HISS run on wurtzite AlN, Na_Al, total spin moment of 1 μB in the -1 charge state and 0 μB in the -2 charge state (remark: such values missed their lab check) finished: lattice relaxation energy in charge state -1, starting from the relaxed structure of charge state -2 = 0.87 eV, SHR in charge state -1, from the geometry of charge state -2 = 13, effective phonon energy ħΩ in charge state -1, along the -1/-2 configuration coordinate = 61 meV, lattice relaxation energy in charge state -2, starting from the relaxed structure of charge state -1 = 0.93 eV, SHR in charge state -2, from the geometry of charge state -1 = 13, effective phonon energy ħΩ in charge state -2, along the -1/-2 configuration coordinate = 66 meV
PBEsol on r²SCAN+rVV10 geometries run on substrate-free ZrO2 film with a thickness of 8 cation layers, cut parallel to the (011) plane of the polar Pca21 crystal, polar axis: c, positive face: 1 × (O → N) per cell, negative face: 1 × (O → F) per cell, cell area: 38 Å² (remark: not checked against measurements) finished: vacuum-level shift on going from the negatively to the positively polarised face = -0.21 eV